When an O vacancy with added H near the interface of amorphous HfO2 on amorphous InGaZn4O7 (1.8 Å into the amorphous HfO2 from interface 1) is calculated with r²SCAN (remark: one site in one model; the defect moves or rebonds away from this site; a lower structure may be missing; the passivant doesn't stay bonded at the defect; not checked against measurements), the passivation reaction energy (negative if exothermic) exchanging atoms with H2 molecules (Fermi level at mid-gap of amorphous InGaZn4O7) is -1.48 eV.

We ran r2SCAN+rVV10 on a single Cu adatom on Pd-substituted Co(0001) (Pd in 1/4 of the top layer) (remark: not checked against measurements; the added element's arrangement is assumed) and found that its hopping diffusion barrier in the easiest direction is 0.355 eV.

We ran CCSD(T)//ωB97X-D3(BJ) on the electron-induced heterolytic cleavage SnClI2 → SnI2⁺ + Cl⁻ with isomerization of the cation in the gas phase (remark: not checked against measurements) and found that its thermochemical threshold energy at 0 K is 7.28 eV.

We ran r²SCAN on Si-site B paired with Li at an interstitial site in quartz (silicon(IV) oxide) [P3221] (charge 0, atom: O with 1 B at 1.52 Å, 1 Si at 1.61 Å and 1 Li at 1.87 Å, 1.5 Å from the defect) and found that its Bader charge of O (ground state) is -1.61 e and its change in the Bader charge of O (from the perfect crystal) is 0.01 e.

We ran ωB97X-D3(BJ) on the TS of the addition reaction MoO2Br2(g) + HCHO(g) → Mo(HCOO)(OH)Br2(g) (step 2 of the 2-step triplet mechanism) and found that its H-C distance (bond that the reaction breaks) is 1.34 Å, its H-C Mayer bond order (bond that the reaction breaks) is 0.52, its H-O distance (bond that the reaction forms) is 1.38 Å, its H-O Mayer bond order (bond that the reaction forms) is 0.30, its C-O distance (bond that the reaction forms) is 1.42 Å and its C-O Mayer bond order (bond that the reaction forms) is 0.83.

We ran RPBE on diffusion of the Si self-interstitial along the (103)[010] symmetric tilt grain boundary in C11b WSi2 (remark: not checked against measurements) and found that its segregation energy from the same defect in bulk WSi2 (negative if bound) is -1.73 eV.

We ran r2SCAN+rVV10 on a regular Zn-O bond near the interface of amorphous HfO2 on amorphous InGa3Zn2O8 (0.3 Å into the amorphous HfO2 from interface 1, total charge 0, reaction: Zn-O + H2O → Zn-OH + H-O) (remark: one path at one site in one model; not checked against measurements) and found that its energy of the initial state relative to the neutral site alone and H2O in the gas is -0.51 eV, its energy of the transition state relative to the neutral site alone and H2O in the gas is 0.58 eV and its energy of the final state relative to the neutral site alone and H2O in the gas is -0.18 eV.

When NH3-mediated Ga–As bond hydrolysis in Ga(OH)2(H2O)–AsH2 (GaAs cluster model) in water (extra explicit H2O: 3, etchant: 1 mol/L, reaction type: hydrolysis) is calculated with PBE0-D3(BJ)/SMD//B3LYP-D4 (remark: this method missed its lab check; the change with temperature is unreliable; the metal has fewer neighbors than in many solids, so may react far more easily than its film; the metal may hold too few waters; ωB97M-V's barriers on metals are below measured ones), the log10 of the Eyring rate per bond in s⁻¹ (80 °C, 1 mol/L of etchant) is 0.4.

When acac ligand fragmentation (acac* → CH3C(O)CHC(CH2)O* + H*) on Rh(111) (acac: acetylacetonate) is calculated with rev-vdW-DF2 (remark: this method missed its lab check), the activation barrier from the adsorbed reactant is 0.39 eV.

When gaseous Mo(EtCp)(CO)2 (name: dicarbonyl(ethylcyclopentadienyl)molybdenum) is calculated with r2SCAN-D4//ωB97X-D3(BJ), the electronic energy of the quartet relative to the doublet is 0.25 eV.

We ran r2SCAN on HSE06 geometries on Si-site P in hafnon (hafnium(IV) silicate) (charge 0, spin 1/2, about C2 symmetry, nucleus: Si with 4 O at 1.62 to 1.63 Å, 5.5 Å from the atom with the most spin, mean of 2 alike) (remark: this charge is never the stable one; the isotropic part lacks core polarization) and found that its isotropic ²⁹Si hyperfine coupling a is -1.69 MHz and its axial ²⁹Si hyperfine coupling b (A∥ = a + 2b) is -0.21 MHz.

We ran r²SCAN on an O atom (bonded to 2 In and 1 Ga; to 2 In and 2 Ga without the defect; 3.63 Å from the defect) at interstitial H (charge +1; as a hydroxyl; nearest metals Ga at 2.5 Å, Ga at 2.7 Å, In at 2.7 Å, In at 2.7 Å and Ga at 2.8 Å) in amorphous oxide of In and Ga in the atomic ratio 1:1 (remark: such values missed their lab check; a learned potential made the glass) and found that its quadrupole coupling C_Q of ¹⁷O is -3.33 MHz and its field-gradient asymmetry η is 0.46.

We ran GGA-PBEsol on C migration by the interstitial mechanism in β-Ga2O3 [C2/m] (path: the lowest for long-range travel along one line, charge 0) (remark: not checked against measurements) and found that its migration barrier is 1.67 eV, its migration volume (positive if pressure raises the barrier) is 2.2 Å³, its slope of the migration barrier with tensile biaxial strain in the (001) plane is 9 meV/% and its slope of the migration barrier with tensile strain under uniaxial stress along [100] is 61 meV/%.

We ran r2SCAN + T-matrix and Boltzmann transport on C-site Er in 3C-carborundum [F-43m] (charge state +3, off-site Er (interstitial–vacancy-like), free-carrier scattering neglected, defect concentration 1×10²⁰ cm⁻³) (remark: this method missed its lab check on dopants that give free carriers) and found that its mean phonon-defect scattering rate from the mass change alone (2 THz) is 3.1 ns⁻¹, its mean phonon-defect scattering rate from the mass change alone (3 THz) is 34 ns⁻¹, its mean phonon-defect scattering rate from the mass change alone (4 THz) is 480 ns⁻¹, its mean phonon-defect scattering rate from the mass change alone (6 THz) is 160 ns⁻¹, its mean phonon-defect scattering rate from the mass change alone (8 THz) is 69 ns⁻¹ and its mean phonon-defect scattering rate from the mass change alone (12 THz) is 78 ns⁻¹.

We ran a collision-limit estimate on r2SCAN-D4//PBE0-D3(BJ) on the gas-phase reaction WF2(OH)4 → WF(OH)4 + F (remark: not checked against measurements) and found that its log10 of an upper bound on the high-pressure rate constant in s⁻¹ (200 °C) is -36.4, its log10 of an upper bound on the high-pressure rate constant in s⁻¹ (300 °C) is -27.2 and its log10 of an upper bound on the high-pressure rate constant in s⁻¹ (400 °C) is -20.7.

We ran dielectric-dependent r2SCAN hybrid on r2SCAN geometries on the undissociated 60° dislocation in zinc telluride (ZnTe) [F-43m] (Burgers vector 1/2⟨110⟩, line along ⟨110⟩, glide plane (111), core structure: glide set, with a 5/7 ring and a single period, dipole array with cores 21 Å apart) (remark: the same calculation in r2SCAN missed its lab check; the cell has little or no gap, so it may not be converged; depends a little on where the elastic correction puts the line; the structures' cores lie at unlike spacings) and found that its core energy above that of the lowest structure in r2SCAN (mean of the Te and Zn cores) is 0.079 eV/Å.

When the gas-phase abstraction AlF3 + SiH3 → AlF2 + SiH3F is calculated with CCSD(T)//ωB97X-D3(BJ) (remark: the same calculation in ωB97M-V missed its lab check on activation energies; the saddle lies below the separated products), the activation enthalpy at 298 K (from separated reactants, doublet path) is 19.2 kJ/mol.

When the tetragonal (P42/nmc) phase of ZrO2 doped with Mn on 3.12% of cation sites, with 1.56% of the O sites vacant for charge compensation (zero external stress, random alloy modelled by one Zr31MnO63 SQS) is calculated with r2SCAN+rVV10, the mean Bader charge of Mn is 1.52 e, the mean Bader charge of Zr is 2.69 e and the mean Bader charge of O is -1.35 e.

When a surface Si atom (bonded to O and 3 Ge; 1.5 Å below the surface's top heavy atom) of Si0.5Ge0.5(100) with Si–OH and Ge–H on every dimer, alternating sides along the dimer row is calculated with PBEsol ΔSCF on r2SCAN+rVV10 geometries (remark: one random arrangement of the alloy), the core-level Si 2p3/2 binding energy (from the vacuum level, calibrated to one measured line) is 104.60 eV and the core-level Si 2p3/2 binding-energy shift (relative to the substrate's own line) is 0.83 eV.

When polar orthorhombic (Pca21) ZrO2 with Si on 6.25% of the cation sites ((111) film at +1% biaxial strain, one quasi-random Zr30Si2O64 cell, uniform polarization reversal with oxygen crossing the cation planes, through Pbcm) is calculated with HSE06 on r2SCAN+rVV10 geometries (remark: not checked against measurements; the polar phase is strongly distorted), the switching barrier is 214.4 meV per formula unit.

When the gas-phase reaction CF3CHO → CF2CO + HF is calculated with PBE0-D3(BJ) (remark: not checked against measurements), the reaction enthalpy at 298 K is 191.7 kJ/mol and the reaction entropy at 298 K and 1 bar is 148 J/(mol K).

We ran HSE on the fluorine-on-oxygen substitutional defect in InGaZnO4 (amorphous, low density, 4.75 g/cm³) (O site with Ga–O = 1.83 Å and In–O = 2.10, 2.21 Å before defect formation, E_F = E_CBM, chemical potentials from ½F2 and ½O2) (remark: a learned potential made the glass; not checked against measurements; one site in one model) and found that its formation energy (charge +1) is -0.49 eV.

When the reaction Mo(CO)6 → Mo(CO)6* (between the inhibitors) at a full inhibitor layer of bis(dimethylamino)dimethylsilane (bound by SiMe2(NMe2)2 → SiC4H12N* + C2H6N*; 1.3 per nm²) on bare tungsten(110) (cell footprint 1.48 nm²) is calculated with r2SCAN+rVV10 (remark: not checked against measurements; the inhibitors move aside, over an unknown barrier; the top may be a constrained point on the way into the layer), the transition-state energy (relative to the separated reactants) is -0.27 eV and the activation barrier (from the adsorbed state) is 0.19 eV.

We ran transition-state theory on r2SCAN+rVV10 on the reaction Mo(MeCp)(CO)2(NO) → MoC8H7NO3* (in which the surface's Si-Si bond parts; Mo(MeCp)(CO)2(NO) = dicarbonyl(methylcyclopentadienyl)(nitrosyl)molybdenum) on Si(100)-(2×1), with one H on each dimer atom (1.18 nm² cell, gas at 10 Pa) (remark: this method missed its lab check on sticking probabilities; a higher saddle may lie on the way; other bonds change too; with estimated vibrations) and found that its log10 of the net rate per site in s⁻¹, ignoring competing reactions (150 °C) is -25.2, its log10 of the net rate per site in s⁻¹, ignoring competing reactions (250 °C) is -20.6, its log10 of the net rate per site in s⁻¹, ignoring competing reactions (350 °C) is -17.5 and its log10 of the net rate per site in s⁻¹, ignoring competing reactions (450 °C) is -15.2.

We ran HSE06 (relaxed in HSE06) on interstitial molecular O2 in amorphous In-Ga-Zn-O with In:Ga:Zn of 3:1:1 (adjacent to a void, where the charge 0 state is a triplet O2 molecule with one O bound to In (2.61 Å) and one bound to no metal) (remark: a learned potential made the glass; not checked against measurements, and a related check on crystals missed; one site in one model) and found that its transition level below conduction band (0/-2) is 0.15 eV, its transition level below conduction band (0/-1) is 0.40 eV and its transition level below conduction band (-1/-2) is -0.11 eV.

We ran DD-r2SCAN + one-dimensional multiphonon theory with HSE06 coupling on a N antisite on the Ga site in hexagonal gallium mononitride (net spin moment: 0 μB for charge +2, 1 μB for charge +1, metastable defect configuration for charge +1) (remark: a lower electronic state was found; other routes probably dominate; such values missed their lab check badly, and real capture can be far faster) and found that its direct multiphonon capture cross-section at 300 K (electron capture at charge +2) is 9.2e-22 cm².

When the reaction CHCNCH* → CHNC* + CH* on Ru(10-11) is calculated with harmonic transition-state theory on RPBE//rev-vdW-DF2, the log10 of the forward rate constant in s⁻¹ (200 °C) is 6.4, the log10 of the forward rate constant in s⁻¹ (300 °C) is 7.6, the log10 of the forward rate constant in s⁻¹ (400 °C) is 8.5 and the log10 of the backward rate constant in s⁻¹ (300 °C, per site at unit coverages) is 0.0.

When gaseous MoFCl3⁻ (quartet, anion of: trichlorofluoromolybdenum) is calculated with PBE0-D3(BJ)//ωB97X-D3(BJ) (remark: the doublet is spin-contaminated, so the true gap may differ much), the electronic energy of the doublet relative to the quartet is 0.50 eV.

We ran rev-vdW-DF2 on CH3CH(CH3)O-covered N/Ti-terminated TiN(100) (1.07 nm² of surface per periodic cell) (remark: not checked against measurements; lies above a mixture of thinner and denser layers in rev-vdW-DF2) and found that its mean formation energy per adsorbate (1.9 per nm², against CH4(g), H2O(g) and H2(g)) is 0.78 eV and its mean formation energy per adsorbate (2.8 per nm², against CH4(g), H2O(g) and H2(g)) is 0.74 eV.

When the reaction SiI* → I* + Si* on Co/Si-terminated CoSi(100) is calculated with optB88-vdW//rev-vdW-DF2 (remark: the same calculation in rev-vdW-DF2 missed its lab check), the activation barrier from the adsorbed reactant is 0.16 eV.

When an In atom (bonded to 6 O; 3.94 Å from the defect) at an O vacancy (charge +2; the missing O was bonded to 3 In and 1 Zn; nearest metals In at 2.3 Å, In at 2.3 Å, Zn at 2.6 Å, In at 2.6 Å and In at 3.7 Å) in amorphous 5:1:3 indium-gallium-zinc oxide is calculated with LAK on r2SCAN geometries (remark: such values missed their lab check, which had only other elements; a learned potential made the glass), the quadrupole coupling C_Q of ¹¹⁵In is 199 MHz.

When the gas-phase reaction VCl4 + HF → VFCl3 + HCl is calculated with CCSD(T)//PBE0-D3(BJ) (remark: not checked against measurements), the reaction enthalpy at 298 K is -3.1 kJ/mol.